First-principles data

Compound; Symmetry; Case; Method; Remark; Result
interstitial Ag in amorphous W64B20N16; -; geometry-optimized from the largest cavities, site average; r2SCAN; a learned potential made the glass; "Bader charge of Ag at the saddle point of the lowest-barrier hop -0.33 e; atomic volume of Ag from Bader analysis, saddle point of the easiest hop 16.3 Å^3; magnetic moment of Ag at the saddle point of the lowest-barrier hop 0 μ_B; distance from Ag to its nearest atom at the easiest hop's saddle 2.26 Å"
parallel bilayer of WSi2N4 in AbBcBbA AbBcBbA stacking; -; biaxial strain of +4%, stacking sequence read from the bottom up, capital letters denote anions; r2SCAN+rVV10; not checked against measurements; "energy vs. the AbBcBbA BcCaCcB stacking 81.42 meV per unit cell; interlayer separation measured between the facing planes of atoms 3.571 Å"
bare molybdenum (110) substrate; -; "band of the bend of CH bonded to two C and two Mo (mixed with the C-C stretch of CH bonded to two C and two Mo; the 6th highest in wavenumber of 7 such; 4 modes per cell) at the reacting site before the step C5H5* → C5H4* + H* (earlier: Cp is adsorbed alone), 1.1 nm² supercell"; PBEsol; such values missed their lab check in r2SCAN+rVV10; intensity-weighted centroid of the harmonic frequencies 872 cm-1
interstitial O near the interface of amorphous HfO2 on amorphous InGa3Zn2O8; -; 2.5 Å into the amorphous HfO2 from interface 1, bonded to 2 Hf + 1 O at charge +2, bonded to 3 Hf + 1 Zn at charge -2, Fermi level at the VBM of amorphous InGa3Zn2O8, against O2 molecules; r2SCAN; "one site in one model; includes a wider rearrangement of the stack; the defect moves or rebonds away from this site; not checked against measurements"; formation energy of the defect with charge q = -2 3.75 eV
gaseous F3NO; -; name: trifluoramine oxide; binary-encounter-Bethe (BEB) theory on G0W0 levels//ωB97X-D3(BJ); not checked against measurements; "total ionization cross section at an incident electron energy of 200 eV 6.05 Å²; total ionization cross section at an incident electron energy of 500 eV 4.06 Å²; total ionization cross section at an incident electron energy of 1000 eV 2.60 Å²"
gaseous Sb(OH); -; name: hydroxoantimony; G0W0@ωB97X-D3(BJ)//ωB97X-D3(BJ); not checked against measurements; "ionization energy of occupied level 7, counted from the highest, degenerate levels grouped 14.4 eV; ionization energy of occupied level 8, counted from the highest, degenerate levels grouped 15.5 eV; ionization energy of occupied level 9, counted from the highest, degenerate levels grouped 17.6 eV; ionization energy of occupied level 10, counted from the highest, degenerate levels grouped 18.3 eV; ionization energy of occupied level 11, counted from the highest, degenerate levels grouped 30.5 eV"
TiC; Fm-3m; P trapped at a vacancy of C; RPBE on rescaled r2SCAN geometries; "not checked against measurements; the lowest interstitial has a host atom off its site, which may take a high barrier to reach; in the undisturbed crystal it would dissolve less, bind to vacancies more strongly and perhaps move faster"; "base-10 logarithm of the number of vacancies per host atom needed to bind half of the phosphorus atoms at 100 °C -44.5; base-10 logarithm of the number of vacancies per host atom needed to bind half of the phosphorus atoms at 400 °C -24.2; base-10 logarithm of the number of vacancies per host atom needed to bind half of the phosphorus atoms at 800 °C -14.7"
GaN(10-10), with one NH2 on each top Ga and one H on each top N, after replacing 6.1 NH2 per nm² by Cl; -; reaction NH2(surface) + HCl(g) → Cl(surface) + NH3(g), 0.99 nm² cell; rev-vdW-DF2//r2SCAN+rVV10; not checked against measurements; "coverage-averaged reaction energy, 0 → this coverage -0.85 eV; incremental reaction energy, averaged from 4.1 per nm² up to this coverage -0.54 eV"
otherwise H-covered 4H-SiC(11-20); -; "reaction CH3Cl(g) → CH3* + Cl* (dissociative adsorption; CH3 goes to the C atom and Cl to the Si atom) at two bonded surface atoms (bare Si and bare C), 1.07 nm² cell"; r2SCAN+rVV10; -; "ZPVE correction to ΔE‡ referenced to the adsorbed reactants -0.10 eV; zero-point energy of the transition state relative to that of the isolated reactants -0.05 eV; ΔZPE of adsorption prior to reaction 0.05 eV; ΔZPE_rxn (separated reactants → product) 0.12 eV"
intermediate of the gas-phase ligand exchange Ir(acac)(CO)2 + GeH4 → IrH(CO)2 + GeH3OC(CH3)(CHC(CH3)(O)); -; "singlet, whose only reacting bonds are the old Ir-O and the new Ir-H, off the path; acac: acetylacetonate"; ωB97X-D3(BJ); -; "Ir–O distance (bond broken in the reaction) 2.07 Å; iridium-oxygen bond order from Mayer analysis for the bond that the reaction breaks 0.74; Ge–H distance (bond broken in the reaction) 2.80 Å; germanium-hydrogen bond order from Mayer analysis for the bond that the reaction breaks 0.05; iridium–hydrogen distance for the bond that the reaction forms 1.58 Å; Mayer bond order (MBO) of the Ir–H bond created during the reaction 0.86"
reaction Zr(CH3)CpCl2* → ZrCpCl2* + CH3* on Al-terminated D023-ZrAl3(110); -; -; harmonic transition-state theory on rev-vdW-DF2; this method missed its lab check on barriers; "log10 k_fwd (s⁻¹) at 200 °C 12.2; log10 k_fwd (s⁻¹) at 300 °C 12.3; log10 k_fwd (s⁻¹) at 400 °C 12.4; log10 of the reverse rate constant in s⁻¹ at 300 °C, per site at unit coverages 6.8"
cluster of 6 Mo atoms on the bare monoclinic WO3(001) surface; -; no chemical reaction with the support; HSE06+D3(BJ)//r2SCAN+rVV10; "the same calculation in r2SCAN+rVV10 missed its lab check; may include a change of the surface itself; an atom lies within the surface; the flat form isn't level"; total energy difference, heaped or upright configuration minus flat-lying configuration -1.39 eV